## trigonal SrGaSiH in P3m1, no. 156, +1% biaxial strain in the (0001) plane
DFT (PBEsol) results
calculated smallest direct gap: 0.903 eV

## SrAgP in P63/mmc
PET-OMAD-S (machine-learned potential) results
C$_{44}$: 33.76 GPa
isotropic Poisson ratio (VRH): 0.232
polycrystalline longitudinal sound velocity: 4.489 km s⁻¹
shear sound speed (polycrystalline): 2.652 km s⁻¹
elastic Debye temperature θ$_D$: 309.8 K

## argutite (germanium dioxide)
PBEsol on HSE06 bands with spin–orbit coupling results
spherically averaged electron mobility μ$_n$ (300 K): 397.6 cm2/V·s
300 K electron mobility parallel to the basal plane: 348.6 cm2/V·s
mobility of electrons parallel to the c axis at T = 300 K: 495.5 cm2/V·s
average electron mobility in the strained plane at 300 K: 348.6 cm2/V·s
300 K electron mobility, perpendicular to the plane of strain: 495.5 cm2/V·s

## InGaN2 in P-4m2
DFT (PBEsol) results
bulk elastic modulus: 159 GPa